| Crystal | Symmetry | System | Functional | Remark | Defect formation energy [eV] |
|---|---|---|---|---|---|
| trigonal Zr₈Ga₄CN₃ | P3̄m1, #164 | neutral Zr vacancy defect (Vac_Zr) (site 3 of 4), 48-site supercell, all Δμ = 0 relative to the elemental phases | r²SCAN+SOC | - | 3.5 |
| ZrTiSe3Te | P3m1 | neutral Te vacancy, 54-atom cell, from the pure elements | r²SCAN+D3(BJ) | - | 2.0 |
| orthorhombic In₃AlN₄ | Pmm2, #25 | neutral Li at an interstitial site (Liᵢ), 32-site supercell, all Δμ = 0 relative to the elemental phases | WC | doubtful: it includes the strain energy of another functional's geometry | 0.1 |
| CdZn3O4 | R-3m | neutral Zn-on-Cd antisite, 32-atom cell, from the pure elements | r²SCAN | - | -0.4 |
| tetragonal BaAu₂Ga₂ | P4/nmm, #129 | neutral Ba vacancy defect (Vac_Ba), 40-site supercell, all Δμ = 0 relative to the elemental phases | r²SCAN+SOC | doubtful: it includes the strain energy of another functional's geometry | 3.5 |
| monoclinic Ge₄Si | Cm, #8 | neutral Si vacancy defect (Vac_Si) (site 2 of 2), in the germanium-rich limit, using a cell of 50 atoms | HSE | doubtful: it includes the strain energy of another functional's geometry | 3.5 |
| Mg4PdAg2Sn | R-3m | neutral Ag vacancy, 32-atom cell, from the pure elements | HSE | doubtful: it includes the strain energy of another functional's geometry | 0.4 |
| HfNb6AlC4 | P-6m2 | neutral Nb vacancy (site 3 of 3), 48-atom cell, from the pure elements | GGA-PBEsol | - | 5.7 |
| rhombohedral SnGe₁₄Si | R3m, #160 | neutral Ge vacancy defect (Vac_Ge) (site 9 of 14), 48-site supercell, all Δμ = 0 relative to the elemental phases | GGA-PBEsol | doubtful | 2.0 |
| cubic MoRh₇ | Fm3̄m, #225 | neutral Rh vacancy defect (Vac_Rh) (next to 12 Rh), in the rhodium-rich limit, using a cell of 32 atoms | PET-OMAD-S (machine-learned potential) | - | 1.9 |
| CaPd6Cu6 | C2/m | neutral Cu vacancy (site 2 of 2), 26-atom cell, from the pure elements | BEEF-vdW | doubtful: it includes the strain energy of another functional's geometry | 0.8 |
| orthorhombic Sn₅Si₇ | Pmm2, #25 | neutral Si vacancy defect (Vac_Si) (site 5 of 7), in the tin-rich limit, using a cell of 24 atoms | GGA-PBEsol | - | 2.2 |
| trigonal Fe₂Co₂PtNi | P3m1, #156 | neutral Pt on the Ni site (Pt_Ni), 36-site supercell, all Δμ = 0 relative to the elemental phases | r²SCAN | - | 0.0 |
| cubic TiV₂Ir | F4̄3m, #216 | neutral Ti on the vanadium site (Ti_V) (next to 4 Ir and 4 V), 32-site supercell, all Δμ = 0 relative to the elemental phases | r²SCAN+D3(BJ) | - | -0.2 |
| orthorhombic NaHCN₂ | Pbcm, #57 | neutral N vacancy defect (Vac_N) (3-fold site), 40-site supercell, all Δμ = 0 relative to the elemental phases | HSE | - | 2.8 |
| Cd3HgZn3S7 | R3m | neutral S vacancy (site 3 of 7), 42-atom cell, from the pure elements | DFT-LDA | doubtful: it includes the strain energy of another functional's geometry | 2.4 |